[r2SCAN meta-GGA] Pt5NiGeSi2 (Cm): density of states within about 0.4 eV of the Fermi level = 0.263 states/eV per atom
[GGA-PBEsol] LaSc5Al4 (P4/mmm), Sr substituting for La, 1 in 4: density of states within about 0.4 eV of the Fermi level = 0.694 states/eV per atom
[HISS] Nb2Mo3Si10 (Fmmm), neutral Mo antisite on the Nb site, cell size N_atoms = 45: density of states within about 0.4 eV of the Fermi level = 0.192 states/eV per atom
[vdW-DF-C09] Mg3Y3IrAgCu (P3): density of states within about 0.4 eV of the Fermi level = 0.760 states/eV per atom